Computed values

| crystal | case | theory | result |
|---|---|---|---|
| intermediate in the gas-phase ligand metathesis Mo(CH2CHCH2)4 + AlCl3 → Mo(CH2CHCH2)3Cl + Al(CH2CHCH2)Cl2 | spin singlet, original and newly formed bonds coexisting | ωB97X-D3(BJ) | Mo-C internuclear distance for the bond broken in going from reactants to products 2.54 Å; Mayer bond order of the Mo–C bond broken in the reaction 0.74; Al-Cl internuclear distance for the bond broken in going from reactants to products 2.24 Å; Mayer bond order of the Al–Cl bond broken in the reaction 0.72; Mo-Cl bond distance (bond that forms during the reaction) 2.61 Å; Mayer bond order of the new Mo–Cl bond made by the reaction 0.52 |
| transition state of the gas-phase reaction MoH2Cp2 + Si(CH3)(OSiH3)3 → MoH2(CH3)Cp + Si(OSiH3)3(cyclo[CHCHCHCHCH]) | singlet path, step 2 of 2; second reactant: a molecular model of a methyl; surface modeled: a low-k organosilicate | ωB97X-D3(BJ) | Mo-C internuclear distance for the bond broken in going from reactants to products 2.05 Å; Mayer bond order of the Mo–C bond broken in the reaction 2.12; Si-C internuclear distance for the bond broken in going from reactants to products 3.23 Å; Mayer bond order of the Si–C bond broken in the reaction 0.00; Mo-C bond distance (bond that forms during the reaction) 2.21 Å; Mayer bond order of the new Mo–C bond made by the reaction 1.06 |
| product complex of the gas-phase ligand exchange Mo(CH2CHCH2)Cp(CO)2 + TiCl4 → MoCpCl(CO)2 + Ti(CH2CHCH2)Cl3 | total electron spin 0 | ωB97X-D3(BJ) | Mo-C internuclear distance for the bond broken in going from reactants to products 4.63 Å; Mayer bond order of the Mo–C bond broken in the reaction 0.00; Ti-Cl internuclear distance for the bond broken in going from reactants to products 2.46 Å; Mayer bond order of the Ti–Cl bond broken in the reaction 0.60; Mo-Cl bond distance (bond that forms during the reaction) 2.53 Å; Mayer bond order of the new Mo–Cl bond made by the reaction 0.51 |
| transition state of the gas-phase ligand exchange Mo(CH2CHCH2)Cp(CO)2 + SiCl4 → MoCpCl(CO)2 + SiCl3CH2CHCH2 | on the singlet surface | ωB97X-D3(BJ) | breaking Mo–C bond length 2.15 Å; MBO of the breaking Mo–C bond 1.55; breaking Si–Cl bond length 2.93 Å; MBO of the breaking Si–Cl bond 0.27; distance between the Mo and Cl atoms of the bond being made 3.53 Å; Mo–Cl Mayer bond order (forming bond) 0.10 |
| gas-phase formation of Mo(CH2CHCH2)3(C2H5) and Zn(CH2CHCH2)(C2H5) from Mo(CH2CHCH2)4 and Zn(C2H5)2 via ligand exchange | - | ωB97X-D3(BJ) | d(Mo–C) of the new bond in the first product 2.15 Å; Mayer bond order (MBO) of the newly formed Mo–C bond in the first product 0.99; Hirshfeld charge of Mo in the first product 0.48 e; Zn-C distance (new bond, second product) 1.96 Å; Mayer bond order (MBO) of the newly formed Zn–C bond in the second product 1.02; Hirshfeld charge on Zn in the second product 0.49 e |